DFT results

otherwise H-covered Si(110), band of the bend of H bonded to two Si (one mode per cell) at the reacting site after the step SiH3* → SiH* + H2(g) (at two bonded surface atoms (Si-SiH3 and Si-H)), 1.3 nm² cell by r²SCAN+rVV10 (remark: the product may have lower forms) → harmonic frequency 684 1/cm, ν̃_harm with H replaced by ²H 495 1/cm
OH-terminated α-cristobalite SiO2(101) with 4.9 single Si-OH groups per nm², band of the bend of OH bonded to Hf and Si (mixed with the bend of OH bonded to Si; motion of the slab's own bonds; the higher in wavenumber of 2 such; 2 modes per cell) at the reacting site before the step Hf-O-H* + ZrCl4 → Hf-O-ZrCl3* + HCl (earlier: HfCl4 binds at O-H and loses Cl as HCl, then H2O replaces the grafted group's Cl with OH, releasing HCl (three times)), in-plane cell area of 1.6 nm² by r²SCAN+rVV10 (remark: such values missed their lab check in r2SCAN+rVV10) → intensity-weighted centroid of the harmonic frequencies 1005 1/cm